compound	space group	system	measured	theory	remark	result
magnesium thioaluminate	R-3m, rhombohedral	nanosheet, 2 layers	-	r2SCAN+D4	-	hole mass (harmonic mean over directions) 0.678 m_e
MgCdZnS3	Cmc21	-	-	PBE+D3(BJ)	-	hole mass (harmonic mean over directions) 0.578 m_e
Mo4S3Se4Te	-	nanosheet	-	GLLB-SC	-	hole mass (harmonic mean over directions) 0.603 m_e
Cl4HfI2Rb2	I4/mmm, tetragonal	-	-	GGA-PBE	-	hole mass (harmonic mean over directions) 1.536 m_e
β-zirconium nitride chloride	-	-	-	LDA	-	hole mass (harmonic mean over directions) 0.817 m_e
t-barium tetrafluorostannate	-	nanosheet, 2 layers	-	PBEsol+D3	doubtful	hole mass (harmonic mean over directions) 2.442 m_e
SnGeSe2	P21/m	sheet, 3 layers	-	rev-vdW-DF2	-	hole mass (harmonic mean over directions) 0.264 m_e
PtS4Sn	C2/m, monoclinic	nanosheet, 2 layers	-	vdW-DF	-	hole mass (harmonic mean over directions) 0.526 m_e
ordered Sn0.75Ge0.25O	-	nanosheet	-	r²SCAN	doubtful: it relaxed to a cell whose proportions differ from the given one's by over 8%	hole mass (harmonic mean over directions) 1.220 m_e; energy of mixing from SnO and GeO as such sheets -0.402 meV/atom
InN3ScY	Imm2, orthorhombic	-	-	PW91	-	hole mass (harmonic mean over directions) 0.626 m_e
ClI5Rb2Sn	I4mm, tetragonal	-	-	AM05	doubtful	hole mass (harmonic mean over directions) 0.943 m_e
ordered SnS1.5Se0.5	Cm, monoclinic	-	-	PBE+D3(BJ)	doubtful	hole mass (harmonic mean over directions) 0.896 m_e
ordered In0.4Ga0.6N	C2, monoclinic	-	-	GGA-PBEsol	-	hole mass (harmonic mean over directions) 0.201 m_e; shear modulus (Hill average) 79.95 GPa; Young's modulus (Hill average) 206.4 GPa; highest zone-centre vibration of the computed cell 635.6 cm⁻¹; Poisson's ratio (Hill average) 0.291; Vickers hardness (empirical estimate) 12.07 GPa
Pb5SSe2Te2	R3m, rhombohedral	-	-	vdW-DF-C09	doubtful	hole mass (harmonic mean over directions) 0.111 m_e
Ca3O4Zn	P-43m, cubic	-	-	r²SCAN	doubtful	hole mass (harmonic mean over directions) 7.193 m_e
CGeO16Si6	P-4, tetragonal	-	-	vdW-DF-cx	doubtful	hole mass (harmonic mean over directions) 7.274 m_e
BaO6SrZr2	I-42m, tetragonal	-	-	GGA-PBEsol	doubtful	hole mass (harmonic mean over directions) 2.418 m_e
AlInS3	Cc, monoclinic	-	-	r²SCAN	-	hole mass (harmonic mean over directions) 1.399 m_e
Pb4SSeTe2	P2/m, monoclinic	-	-	GGA-PBEsol	-	hole mass (harmonic mean over directions) 0.102 m_e; energy of mixing from Pb2SeTe and Pb2STe in the R-3m structure 2.600 meV/atom
ordered W0.5Mo0.5Se2	Pmma, orthorhombic	nanosheet, 1 layer	-	PBE+D3(BJ)	-	hole mass (harmonic mean over directions) 0.551 m_e
GeN4SiSn	Cm, monoclinic	-	-	LDA	doubtful	hole mass (harmonic mean over directions) 0.956 m_e
selenium	P3_121, trigonal	-	hole mass 1.4 m_e (trigonal, density-of-states)	PBE+D3(BJ)	-	hole mass (harmonic mean over directions) 0.235 m_e
Ag2AlGaTe4	I-4, tetragonal	-	-	GGA-PBE	-	hole mass (harmonic mean over directions) 0.160 m_e; shear modulus (Hill average) 16.75 GPa; Young's modulus (Hill average) 44.29 GPa; highest zone-centre vibration of the computed cell 285.8 cm⁻¹; energy of mixing from AgAlTe2 and AgGaTe2 in the I-42d structure 0.803 meV/atom
GeSeSnTe	Pm, monoclinic	-	-	GGA-PBE	doubtful: the gap is so narrow that the bands may be inverted	hole mass (harmonic mean over directions) 0.218 m_e
NaLiCO3	C2/m	-	-	GGA-PBEsol	doubtful	hole mass (harmonic mean over directions) 2.394 m_e
HfO14Y4Zr3	R-3m, rhombohedral	-	-	GGA-PBE	doubtful	hole mass (harmonic mean over directions) 0.824 m_e
ordered Mg0.25Cd0.75O	P3m1, trigonal	-	-	r²SCAN	-	hole mass (harmonic mean over directions) 0.471 m_e
In4S2SeTe	Cm, monoclinic	-	-	r2SCAN+rVV10	-	hole mass (harmonic mean over directions) 0.259 m_e
Ag2AlInTe4	C2, monoclinic	-	-	GGA-PBE	-	hole mass (harmonic mean over directions) 0.166 m_e; energy of mixing from AgInTe2 and AgAlTe2 in the I-42d structure 0.405 meV/atom
AuBr	P42/ncm	sheet, 2 layers	-	r2SCAN+D3(BJ)	doubtful	hole mass (harmonic mean over directions) 0.399 m_e
Br6NiSn	R3, rhombohedral	-	-	PW91	doubtful	hole mass (harmonic mean over directions) 2.814 m_e
O6PbSrTiZr	I-4, tetragonal	-	-	r²SCAN	doubtful	hole mass (harmonic mean over directions) 1.221 m_e